Calculated properties

## Ge3Si3N8 (P31c), neutral hydrogen in an interstitial position, 28 atoms/cell
GGA-PBE results
remark: doubtful
net μ_spin per cell: 0.203 μ_B
highest spin magnetic moment among all atomic sites: 0.013 μ_B

## Li2TaNbO6 (R3), mercury substitutional on lithium (site 1 of 2), site fraction 1/8
GGA-PBE results
remark: doubtful
net μ_spin per cell: 0.458 μ_B
highest spin magnetic moment among all atomic sites: 0.126 μ_B

## BaCaGa4O8 (Imm2), neutral Ga vacancy, 28-atom cell
GGA-PBEsol results
net μ_spin per cell: 2.999 μ_B
highest spin magnetic moment among all atomic sites: 0.531 μ_B

## orthorhombic BaH2, lanthanum substitutional on barium, site fraction 1/8
SCAN results
remark: doubtful
net μ_spin per cell: 0.375 μ_B
highest spin magnetic moment among all atomic sites: 0.028 μ_B